Computed values

We ran r²SCAN+D3(BJ) on C4H12Br6O4Ta2 (P-1, triclinic) (P = 1 GPa) (remark: doubtful) and found that its direction-averaged hole mass mh (harmonic mean) is 3.933 mₑ.

We ran HSE on Cs4Pb4I3Cl9 (Pm, monoclinic) and found that its calculated energy band gap is 3.49 eV.

We ran PBEsol+DMFT on InNbCl5 (Imma) and found that its max. long-lived d moment (PM state) is 0.713 μB, its max. instantaneous d moment is 1.659 μB and its quasiparticle mass enhancement is 1.772.

We ran vdW-DF-cx on Ga7P2Bi4Sb (R3m) and found that its average DOS within approximately ±0.4 eV of the Fermi level is 0.117 states/eV per atom.